First-principles data

[PBEsol+D3(BJ)] ordered Ba₀.₇₅Ca₀.₂₅Te₀.₂₅Se₀.₇₅ (No. 38) (remark: doubtful: it includes the strain energy of another functional's geometry): mixing enthalpy with respect to Cmmm Ba₃CaSe₄ and Cmmm Ba₃CaTe₄ = 6.304 meV per atom